DFT results

formula & space group & case & theory & remark & result \\
\hline
Zn$_{2}$PdLaCa & No. 5 & - & SG4 & - & average DOS within approximately ±0.4 eV of the Fermi level 0.627 states/eV per atom; mixing energy relative to Ca$_{2}$PdZn$_{2}$ and La$_{2}$PdZn$_{2}$ in the Immm structure 13.22 meV atom⁻¹ \\
CrAu5 & Cmmm & -2.25% biaxial strain in the (001) plane & r2SCAN+rVV10 & - & average DOS within approximately ±0.4 eV of the Fermi level 0.324 states/eV per atom; largest on-site spin moment 3.923 μB \\
TaS$_{2}$ (tantalum disulfide) & No. 166 & - & hybrid DFT (HSE06) & - & average DOS within approximately ±0.4 eV of the Fermi level 0.389 states/eV per atom \\
Fe$_{2}$MgO$_{3}$ & No. 12 & - & DFT-PBEsol & not the ground state & average DOS within approximately ±0.4 eV of the Fermi level 0.585 states/eV per atom; highest Γ-point phonon frequency of the simulation cell 485.6 cm⁻¹; largest on-site spin moment 3.312 μB \\
spinel PbFe$_{2}$O$_{4}$ & - & - & MS2 & not the ground state & average DOS within approximately ±0.4 eV of the Fermi level 0.646 states/eV per atom; spin polarisation in the vicinity of the Fermi level -79.36 %; largest on-site spin moment 0.871 μB \\
ordered Zr$_{0.5}$Ti$_{0.5}$Zn$_{5}$ & No. 12 & - & DFT-PBEsol & - & average DOS within approximately ±0.4 eV of the Fermi level 0.418 states/eV per atom; shear modulus (VRH average) 53.60 GPa; E$_{VRH}$ 137.4 GPa; highest Γ-point phonon frequency of the simulation cell 255.2 cm⁻¹; mixing energy relative to TiZn$_{5}$ and ZrZn$_{5}$ in the Cmmm structure 6.066 meV atom⁻¹; ν$_{VRH}$ 0.281 \\
NbMg$_{2}$O$_{3}$ & No. 12 & - & vdW-DF-cx+U & - & average DOS within approximately ±0.4 eV of the Fermi level 0.151 states/eV per atom \\
Nb3VSe10 & Pm & - & DFT (LDA) & - & average DOS within approximately ±0.4 eV of the Fermi level 0.273 states/eV per atom \\
InAl$_{3}$Ag$_{4}$Mg$_{2}$Sr$_{2}$ & No. 8 & - & hybrid DFT (HSE06) & - & average DOS within approximately ±0.4 eV of the Fermi level 0.344 states/eV per atom; mixing energy relative to SrMgAg$_{2}$In$_{2}$ and SrMgAg$_{2}$Al$_{2}$ in the P$\bar{3}$m1 structure 3.172 meV atom⁻¹ \\
MgZnLa4N4 & Cmmm & - & TASK & - & average DOS within approximately ±0.4 eV of the Fermi level 0.282 states/eV per atom \\
In$_{3}$Ba$_{2}$Si & No. 38 & - & hybrid DFT (HSE06) & - & average DOS within approximately ±0.4 eV of the Fermi level 0.487 states/eV per atom \\
Al$_{4}$Ag$_{3}$CuTa$_{4}$ & No. 10 & - & DFT (r2SCAN) & - & average DOS within approximately ±0.4 eV of the Fermi level 0.510 states/eV per atom; highest Γ-point phonon frequency of the simulation cell 482.4 cm⁻¹; mixing energy relative to TaCuAl and TaAgAl in the Imma structure 5.938 meV atom⁻¹ \\
AuS$_{2}$ & No. 205 & - & DFT (LDA) & - & average DOS within approximately ±0.4 eV of the Fermi level 0.426 states/eV per atom \\
AgAl5 & C2/m & - & rev-vdW-DF2 & - & average DOS within approximately ±0.4 eV of the Fermi level 0.370 states/eV per atom \\
AlAgTa & No. 74 & - & HSEsol & - & average DOS within approximately ±0.4 eV of the Fermi level 0.387 states/eV per atom \\
FeMoCr$_{2}$ & No. 166 & - & DFT-PBEsol & - & average DOS within approximately ±0.4 eV of the Fermi level 1.208 states/eV per atom; shear modulus (VRH average) 113.7 GPa; E$_{VRH}$ 296.5 GPa; C11 412.0 GPa; C12 178.7 GPa; C13 166.1 GPa \\
Pt$_{3}$Ru$_{6}$NbTa$_{2}$ & No. 12 & at 2 GPa & HSEsol & - & average DOS within approximately ±0.4 eV of the Fermi level 0.461 states/eV per atom \\
Pd$_{2}$NiTi$_{2}$ & No. 8 & - & AM05 & - & average DOS within approximately ±0.4 eV of the Fermi level 0.931 states/eV per atom \\
Si5Ge3 & P1 & - & GFN1-xTB (tight binding) & - & average DOS within approximately ±0.4 eV of the Fermi level 0.189 states/eV per atom; highest Γ-point phonon frequency of the simulation cell 383.3 cm⁻¹; mixing energy relative to Si and Ge in the Ia$\bar{3}$ structure -79.30 meV atom⁻¹ \\
NiV & No. 129 & - & hybrid DFT (HSE06) & - & average DOS within approximately ±0.4 eV of the Fermi level 0.559 states/eV per atom \\
BiSn$_{3}$In$_{2}$Au$_{4}$Sb$_{2}$ & No. 121 & - & DFT (LDA) & - & average DOS within approximately ±0.4 eV of the Fermi level 0.415 states/eV per atom \\
HgCu2S2Te & P3m1 & - & DFT (r2SCAN) & - & average DOS within approximately ±0.4 eV of the Fermi level 0.626 states/eV per atom \\
AlB2-type tantalum diboride & No. 191 & - & r2SCAN+rVV10 & - & average DOS within approximately ±0.4 eV of the Fermi level 0.319 states/eV per atom \\
PbSnGe$_{3}$Si$_{3}$ & No. 6 & - & DFT-PBEsol & - & average DOS within approximately ±0.4 eV of the Fermi level 0.111 states/eV per atom; shear modulus (VRH average) 36.72 GPa; E$_{VRH}$ 91.94 GPa; highest Γ-point phonon frequency of the simulation cell 386.0 cm⁻¹; mixing energy relative to Sn$_{2}$Ge$_{3}$Si$_{3}$ and Pb$_{2}$Ge$_{3}$Si$_{3}$ in the Pm structure -0.799 meV atom⁻¹; ν$_{VRH}$ 0.252 \\